LDA predicts that ordered Zr$_{3}$In$_{0.5}$Al$_{0.5}$ (Pm-3, cubic) has a density of states within about 0.4 eV of the Fermi level of 1.139 states/eV per atom. vdW-DF2 predicts that a neutral Ca monovacancy in intermetallic Ca$_{2}$YAu$_{3}$ (Cmmm, orthorhombic) (24 atoms per supercell) has a density of states within about 0.4 eV of the Fermi level of 0.672 states/eV per atom. r²SCAN gives As substituting for Si (next to 3 Co and 6 Zr) in ZrCoSi (P21/m) (1 in 12) (remark: doubtful: the average over energy may be far from the value at the Fermi level itself, and can even change the other way) a density of states within about 0.4 eV of the Fermi level of 0.664 states/eV per atom. r²SCAN predicts that substitutional B on the C site (site 1 of 2) in Ti$_{6}$C$_{3}$N$_{2}$ (C2/m, monoclinic) (1 in every 9 substituted) has a density of states within about 0.4 eV of the Fermi level of 0.347 states/eV per atom. HISS gives Pd3Cu2 (C2/m) (remark: doubtful: the k-mesh, or the interpolation on it, may be too coarse) a density of states within about 0.4 eV of the Fermi level of 0.497 states/eV per atom. HISS predicts that substitutional Ni on the Mo site in GaMo$_{2}$C MAX phase (1 in every 16 substituted) has a density of states within about 0.4 eV of the Fermi level of 0.359 states/eV per atom. HSE06 predicts that a neutral Bi monovacancy in barium bismuth phosphide Ba$_{5}$Bi$_{2}$P (P-1, triclinic) (32 atoms per supercell) has a density of states within about 0.4 eV of the Fermi level of 0.533 states/eV per atom. r²SCAN predicts that substitutional Pb on the In site in L12 InPt$_{3}$ (25% Pb doping) has a density of states within about 0.4 eV of the Fermi level of 0.602 states/eV per atom. LDA predicts that Cd substituting for Ir in IrAl3 (P63/mmc) (25% Cd) (remark: doubtful: the cells may differ in a second way, such as a distortion that only some of them made, so their differences needn't come from the stated change) has a density of states within about 0.4 eV of the Fermi level of 0.279 states/eV per atom. HSE06 gives intermetallic NbAuIn (P6$_{3}$/mmc, hexagonal) a density of states within about 0.4 eV of the Fermi level of 0.617 states/eV per atom. PBEsol+D3(BJ) predicts that a neutral O monovacancy in calcium bismuth oxide Ca$_{2}$BiO$_{4}$ (Fd-3m, cubic) (56 atoms per supercell) has a density of states within about 0.4 eV of the Fermi level of 0.299 states/eV per atom. HSE06 gives substitutional Ga on the Si site in zirconium nickel silicide ZrNi$_{2}$Si$_{2}$ (I4/mmm, tetragonal) (10% Ga doping) a density of states within about 0.4 eV of the Fermi level of 0.407 states/eV per atom.